Simulation summary

| Formula | Symmetry | Case | Method | Remark | ¹¹⁵In isotropic hyperfine constant [MHz] | ¹¹⁵In anisotropic HF coupling A_aniso (A∥ = A_iso + 2A_aniso) [MHz] |
|---|---|---|---|---|---|---|
| GaInO4Zn | P2/m | N-for-O substitution (N_O), Ga and Zn ordered in rows, charge +1, spin 1, on the O site with 2 Ga and 2 Zn at a mean 1.99 Å, about Cs symmetry, nucleus: In with 6 O at 2.15 to 2.25 Å, 3.12 Å from the atom with the most spin | DD-PBE0 on HSE06 geometries | this charge is never the stable one; the isotropic part lacks core polarization | -23.0 | -0.16 |
| bixbyite In2O3 | - | F-vacancy pair (F_O–V_In), charge -1, spin 1/2, on the In site with 6 O at a mean 2.19 Å, about C1 symmetry, nucleus: In with 6 O at 2.05 to 2.28 Å, 2.28 Å from the atom with the most spin | r²SCAN on HSE06 geometries | this charge is never the stable one; the isotropic part lacks core polarization | -60.2 | -2.25 |